Simulation summary

Task: estimate the r2SCAN+rVV10 result for (1-ethyl-1,4-cyclohexadiene)(ethylbenzene)ruthenium adsorbed on a full inhibitor layer of (dimethylamino)trimethylsilane (bound by SiMe3(NMe2) + H* → SiC3H9* + C2H7N; 2.8 per nm²), less one molecule per cell, on amorphous SiO2 with 4.1 OH per nm² (1.45 nm² cell) (remark: one patch of a glass that a learned potential made; the slab has a lower form).
Answer: shortest distance from the molecule's H to the surface's Si 3.06 Å, height of the precursor's Ru above the undisturbed layer's top heavy atom 1.3 Å and net Bader charge of the adsorbed molecule 0.00 e

Task: estimate the r2SCAN+rVV10 result for SiH4 adsorbed on bare Si(100), with buckled dimers (p(2×2)) (1.18 nm² cell).
Answer: shortest distance from the molecule's H to the surface's Si 1.81 Å and elongation of the molecule's most stretched Si-H bond on adsorption 6 %